DFT results

r2SCAN run on ZrGd2O5 (Cmcm, #63) finished: gain of a spin spiral over the lowest collinear order = 0.0 meV per magnetic atom, angle from collinear of the spiral's nearest spins that turn = 0.00 °, twist of the spin spiral = 0 ° per nm
r2SCAN run on Al2CaP2Te (R3m, #160) finished: density = 3.29 g/cm³, energy above competing phases = 227 meV/atom, cohesive energy = 3.96 eV/atom